According to r2SCAN, Ti substituting for Cu in CuBS2 in I-42d (1 in 10) has a lattice parameter along the a axis of 5.030 Å, a cell length c of 9.008 Å, an average of the 4 shortest interatomic distances from the doping site of 2.378 Å and a ΔV_atom/V_atom of 1.328 %.
According to TM, the (110) facet of monoclinic Ge₂Si₃ in C2/c (9.4 Å thick hydrogen-passivated film) (remark: doubtful: it includes the strain energy of another functional's geometry) has a γ (relative to bulk and molecular H₂) of 0.299 J/m^2.
At the HSE06 level, Zr substituting for W in tetragonal GaRh₉W₂ in P4/mmm (substituted fraction x = 1/8) shows a substitution energy of -2.02 eV.
At the r2SCAN level, hexagonal AgSn in P6₃/mmc shows a DOS near E_F (about ±0.4 eV) of 0.370 states/eV per atom.
At the PET-OMat-S (machine-learned potential) level, C substituting for As (site 1 of 2) in triclinic AsCaSe₃ in P1 (substituted fraction x = 1/6) shows a substitution energy of 2.82 eV.
According to HSE06+D3(BJ), SrCaSCl2 in P2/m has a volume of 26.5 Å³/atom.
At the HSE06 level, Mo substituting for Ni in ilmenite-type NiO₃Ti (substituted fraction x = 1/8) (remark: not the ground state; doubtful) shows a calculated widest band gap in the vicinity of the Fermi level of 1.753 eV.
At the rev-vdW-DF2 level, tetragonal TiV₅W₂ in I4/mmm shows a DOS near E_F (about ±0.4 eV) of 1.416 states/eV per atom.